When a (112̄0)-oriented film of MgTi₃O₆ (film thickness ~8 Å, plane indexed on the ordered lattice) is calculated with HISS, the electron affinity is 3.74 eV.